First-principles data

With r2SCAN, we obtain for Ge10Sn3SiC2 (Cm) (ε = +3.6% along [010], all other strain components zero) a mean distance to the closest neighbouring atom of 2.287 angstrom, a minimum first-shell coordination distance d_min of Si of 2.028 angstrom and a largest Si–ligand distance in the first coordination shell of 2.028 angstrom. Calculations on Ruddlesden-Popper Ba2SnO4 (I4/mmm) ([110], [001] shear strain component = +4.5%) with HSE06 yield a mean distance to the closest neighbouring atom of 2.230 angstrom, a minimum first-shell coordination distance d_min of Sn of 2.060 angstrom and a largest Sn–ligand distance in the first coordination shell of 2.078 angstrom. With r2SCAN, we obtain for BaPd2S4 (P21/m) (under biaxial strain of +1.6% in the (001) plane, other dimensions fixed) a mean distance to the closest neighbouring atom of 2.397 angstrom, a minimum first-shell coordination distance d_min of Pd of 2.344 angstrom and a largest Pd–ligand distance in the first coordination shell of 2.359 angstrom. With r2SCAN, we obtain for IrCuCdGa (I-4m2) (in the IrCuZnGa lattice) a mean distance to the closest neighbouring atom of 2.643 angstrom and a mean distance d_avg of the 12 nearest atoms from the Cd site of 2.663 angstrom. Calculations on Co2Ni3 (I4/mmm) with PBEsol (remark: doubtful) yield a mean distance to the closest neighbouring atom of 2.431 angstrom and a cell parameter along the c axis of 17.54 angstrom. Calculations on MnNi6Zn (P-6m2) (ε = -3.6% along [1-100], all other strain components zero) with r2SCAN yield a mean distance to the closest neighbouring atom of 2.426 angstrom, a minimum first-shell coordination distance d_min of Ni of 2.408 angstrom and a largest Ni–ligand distance in the first coordination shell of 2.583 angstrom. With PBEsol, we obtain for FeIr2 (P-3m1) (120-degree spiral spin configuration) a mean distance to the closest neighbouring atom of 2.570 angstrom. Calculations on RuIr3 (Pm-3m) (in the ZrIr3 lattice) with PBEsol yield a mean distance to the closest neighbouring atom of 2.783 angstrom and a mean distance d_avg of the 12 nearest atoms from the Ru site of 2.783 angstrom. With PBEsol, we obtain for ordered Hg2Se0.5S0.5 (R-3m) (in the In4SeS lattice) a mean distance to the closest neighbouring atom of 2.845 angstrom and an average first-shell bond length around the Hg site of 2.993 angstrom. Calculations on CsNa2AsSe4 (I-42m) (on the lattice of CsNa2SbSe4) with PBEsol yield a mean distance to the closest neighbouring atom of 2.670 angstrom and a mean distance d_avg of the 4 nearest atoms from the As site of 2.342 angstrom. Calculations on ZrMo3 (Fm-3m) (in the TiMo3 lattice) with r2SCAN yield a mean distance to the closest neighbouring atom of 2.727 angstrom and a mean distance d_avg of the 8 nearest atoms from the Zr site of 2.727 angstrom. Calculations on ZrTaNb (P3m1) (-3.6% biaxial strain in the (0001) plane, other dimensions held) with r2SCAN yield a mean distance to the closest neighbouring atom of 2.784 angstrom, a minimum first-shell coordination distance d_min of Nb of 2.765 angstrom and a largest Nb–ligand distance in the first coordination shell of 2.986 angstrom.